First-principles data

Calculations on Sc6Ru3Au2 (space group Immm) with PET-OMat-S (machine-learned potential) yield a lowest optical phonon frequency at Γ (imaginary shown as negative) of 66.97 cm^-1.
With DFT (r2SCAN), we obtain for In3Te2S2 (space group C2/m) (constrained to the Sc3Te2S2 lattice) a DOS within ~0.2 eV of E_F of 0.215 states/eV per atom.
With DFT (r2SCAN), we obtain for V2Au3Zn (space group P4/mmm) (remark: not the ground state; doubtful) a volumetric mass density of 13.59 g/cm^3, an average nearest-neighbor distance of 2.769 Å, a length of lattice vector a of 2.834 Å, a lattice parameter c of 11.53 Å and an Au-site bond length averaged over the 12 nearest neighbours of 2.796 Å.
With DFT-PBEsol, we obtain for Hg4S3Se (space group P-4m2) a V/N of 26.4 Å3/atom.